First-principles data

Within scalar-relativistic r2SCAN, a single gas-phase pair of neutral V and Ni atoms (vs. E<sub>cm</sub>, classical scattering on the repulsive part of V(r), lowest state found) (remark: not checked against measurements) is found to have a MTCS at 100 eV of 2.99 Å², a MTCS at 300 eV of 1.86 Å², a MTCS at 1000 eV of 1.01 Å² and a MTCS at 3000 eV of 0.531 Å².

A Cu<sub>Ti</sub> center in rutile TiO<sub>2</sub> (charge 0, spin 3/2, about C1 symmetry, nucleus: O with 2 Ti at 1.87 to 1.98 Å and 1 Cu at 1.97 Å, 1.97 Å from the atom with the most spin, mean of 2 alike) was studied in r2SCAN on HSE06 geometries (remark: a lower, rearranged state exists; in a test radical the isotropic part was over 25% off the all-electron value), where its ¹⁷O isotropic hyperfine coupling constant equals -23.3 MHz and its ¹⁷O anisotropic HFCC A<sub>aniso</sub> (A∥ = A<sub>iso</sub> + 2A_aniso) equals -6.65 MHz.

The reaction O-H* + Ru(acac)2(CO)2 → O-Ru(acac)(CO)2* + Hacac (Ru(acac)2(CO)2 = bis(acetylacetonato)dicarbonylruthenium) on amorphous Ta2O5 with 4.7 OH per nm² (1.27 nm² cell) was studied in optB88-vdW//r2SCAN+rVV10 (remark: r2SCAN+rVV10 missed its lab check on barriers; crowded by its periodic images; one patch of a glass that a learned potential made; the saddle may be that of another motion; the slab has a lower form), where its activation energy from the adsorbed state equals 1.42 eV and its transition-state energy relative to the separated reactants equals -0.49 eV.

Within HSE06 on r2SCAN geometries, an O atom (bonded to 2 In and 2 Zn; 3.68 Å from the defect) at an O vacancy holding one H (charge -1; as H on metal; the missing O was bonded to 1 In and 3 Zn; nearest metals Zn at 1.5 Å, Zn at 2.0 Å, Zn at 2.1 Å, In at 2.1 Å and In at 3.5 Å) in amorphous InZnO_x (In/Zn = 1/3) (remark: such values missed their lab check; a learned potential made the glass; it may ionize in a larger cell; metals trap two of the electrons, and in HSE06 such forms are almost never as stable as charge +1; the sign means little, as η is near 1) is found to have an oxygen-17 quadrupolar coupling C_Q of -2.13 MHz.